Simulation summary

With DFT-r2SCAN, we obtain for Si on Hf's site next to Ta on Hf's site in HfO2 (Pca21) a metastable (+/0) CTL above the VBM of 4.03 eV, a metastable (0/-) CTL above the VBM of 4.05 eV and a metastable (2-/3-) CTL above the VBM of 4.68 eV.